Computed values

At the r²SCAN+rVV10 level, GeCl2 adsorbed on α-cristobalite SiO2(101) with 4.9 single silanols per nm² (coverage 0.61 per nm², intact) shows a shortest bond from adsorbate Ge to surface O of 2.15 Å, a shortest hydrogen bond (O-H···Cl, from the surface's H to the acceptor) of 2.23 Å and a largest change in Ge-Cl bond length on adsorption of 0.081 Å.
According to r²SCAN+rVV10, adsorbed GeCl₄ on amorphous Al₂O₃ at an OH coverage of 7.2 groups per nm² (molecular adsorbate, areal density 0.90 nm⁻²) (remark: one small patch, and a learned potential made the glass; the surface is metastable, as it has a lower form; a bond of the surface opens) has a shortest bond from adsorbate Ge to surface O of 2.00 Å and a largest change in Ge-Cl bond length on adsorption of 0.116 Å.